Crystal, Space group, System, Method, Remark, Surface energy [J/m2], measured
CdInO4Sc, "R3m, No. 160", "(11-20) facet, 7.0 Å slab", PBE, -, 0.89, -
orthorhombic NiGe, Pnma, "(010) surface, 3.5 Å film", r²SCAN, doubtful: it includes the strain energy of another functional's geometry, 1.35, -
AgKTe, "P4/nmm, No. 129", "(100) facet, 14.2 Å slab", PBEsol, -, 0.29, -
CoMoTa2, "Fm-3m, No. 225", "(110) facet, 8.9 Å slab", LDA, doubtful: it includes the strain energy of another functional's geometry, 3.00, -
CGe3Si3Sn, "Cm, No. 8", "(010) facet, 3.8 Å slab", PBEsol, -, 0.98, -
AlGaN2, "P-4m2, No. 115", "(100) facet, 7.9 Å slab", SevenNet-0 (machine-learned potential), -, 1.92, -
bcc W, -, "(111) facet, 5.5 Å slab", r²SCAN, -, 3.84, "W (bcc, Im-3m): mean surface energy = 2.8 J/m²"
CaGeMg, "F-43m, No. 216", "(110) facet, 19.2 Å slab", PBE, -, 0.70, -